First-principles data

According to r2SCAN, the Zr4TaN4(001) surface (I4/m, no. 87) (4.6 Å thick film) has an E_vac − E_F of 2.81 eV. According to MS1, a Te-on-Cl substitution (Te_Cl) (site 1 of 2) in Rb4Cl3Br (I4/mmm, no. 139) (sublattice concentration 1/15) (remark: doubtful: differences from other cells or methods may come from unequal k-meshes, smearings or other settings) has a maximum atom-resolved spin moment of 0.445 μ_B. At the PBEsol level, CuAlSeS (Cc, no. 9) shows a polycrystalline transverse sound velocity of 2.749 km s⁻¹ and a Debye temperature from elastic wave velocities of 340.1 K. At the HSE06 level, the neutral Au self-interstitial (Au_i) in Fr4AuCl3 (Cmmm, no. 65) (supercell size: 32 atoms) shows a calculated largest gap near E_F of 1.633 eV, a calculated E_LUMO − E_HOMO of 0.935 eV, a net μ_spin per cell of 1 μ_B and a maximum atom-resolved spin moment of 0.137 μ_B. At the WC level, a neutral F monovacancy (V_F) (site 1 of 2) in Rb2PdAgF6 (I4/mmm, no. 139) (relative to the pure elements, supercell of 30 atoms) (remark: doubtful: it includes the strain energy of another functional's geometry) shows a formation energy E_f of 2.96 eV. According to HSE06, MgLa3Y2 (P4/mmm) (remark: doubtful: it includes the strain energy of another functional's geometry) has an E_form of 0.01 eV/atom. At the r²SCAN+rVV10 level, the Be2SnSiP4(100) surface (I-4, no. 82) (13.1 Å thick film) (remark: doubtful: the gap is so narrow that the bands may be crossed or inverted) shows a calculated electronic band gap of 0.09 eV. According to HSE06, a neutral As monovacancy (V_As) (4-fold site) in Ca2AgCu4As3 (P-4m2, no. 115) (relative to the pure elements, supercell of 30 atoms) (remark: doubtful: it includes the strain energy of another functional's geometry) has a formation energy E_f of 2.17 eV. According to PBEsol+DMFT, scheelite-type ErCrO4 has a highest long-lived on-site d-electron moment in the paramagnetic (PM) phase of 0.939 μ_B, a maximum equal-time d-shell moment of 1.792 μ_B and a mass enhancement m*/m of 2.414. At the PBEsol level, the Rb2VSe5(001) surface (C2, no. 5) (9.8 Å thick film) (remark: not the ground state) shows a surface energy σ of 0.25 J/m^2. According to BEEF-vdW, HfZrH4S4 (C2/m, no. 12) has a m_h* (harmonic average over directions) of 0.418 m_e, a VRH shear modulus G of 10.81 GPa, a Young's modulus (Voigt–Reuss–Hill average) of 26.91 GPa, a largest normal-mode wavenumber at the simulation cell's Brillouin-zone center of 4413 cm-1 and a ν (Hill average) of 0.245. At the PET-OMat-S (machine-learned potential) level, In2GaP3 (Cm, no. 8) shows an E_form of -0.27 eV/atom. According to r2SCAN, the AcTlSe2(11-20) surface (R-3m, no. 166) (13.5 Å thick film) has a surface energy σ of 0.60 J/m^2. At the r2SCAN level, the Ag3Sn(100) surface (Imm2, no. 44) (7.8 Å thick film) shows a mean nearest-neighbor separation of 2.812 Å, a vertical distance between the film's topmost and bottommost nuclei of 6.279 Å and a minimum distance between any two atoms of 2.733 Å. According to HSEsol, the MgHgZnTe3(010) surface (Cm, no. 8) (6.7 Å thick film) has a conduction band minimum below the vacuum level of 3.47 eV. At the PBEsol level, a slab model of the (001) surface of ZrNb2Mo2 (ca. 9 Å thick, in the ordered crystal's own setting, outermost Mo sites occupied by Cr) shows an E_vac − E_F of 4.29 eV. At the HSE03 level, a neutral Lu antisite on the Al site (Lu_Al) in Lu2ScAlO6 (C2/m, no. 12) (supercell size: 40 atoms) shows a calculated largest gap near E_F of 4.997 eV and a calculated E_LUMO − E_HOMO of 4.997 eV. According to HSE06, Zr3Pt3ZnAl2 (Amm2, no. 38) has a calculated electronic band gap of 0.00 eV. At the PBEsol level, ScHfZn2 (P4/mmm, no. 123) shows a Debye temperature from elastic wave velocities of 302.7 K. At the r2SCAN level, neutral N at an interstitial site (N_i) in La2Pt4GeSi3 (P-4m2, no. 115) (supercell size: 30 atoms) shows an electronic density of states near the Fermi level (within about 0.4 eV) of 0.386 states/eV per atom. At the r2SCAN level, a Cl-on-Se substitution (Cl_Se) (next to 1 In and 3 Sn) in In3Sn3Se8 (R-3m, no. 166) (sublattice concentration 1/16) shows a substitution energy E_sub of -1.46 eV. According to PBEsol, the Ti6CuTe2(10-10) surface (P-62m, no. 189) (6.1 Å thick film) has an electronic density of states near the Fermi level (within about 0.2 eV) of 1.776 states/eV per atom. At the r2SCAN level, SrCaMg4O6 (C2/m, no. 12) shows a compression modulus of 127 GPa. At the LDA level, a Bi-on-Sn substitution (Bi_Sn) in YZnSn (P63/mmc, no. 194) (sublattice concentration 1/12) shows an electronic density of states near the Fermi level (within about 0.4 eV) of 0.248 states/eV per atom.